DFT results

We ran r2SCAN on the (10-10) surface of hexagonal Sc3GaN2 in P63/mmc, hexagonal (remark: on (10−10), next to Ga and Sc) and found that its DFT-r2SCAN energy of side-by-side H2 dissociation products is -0.65 eV.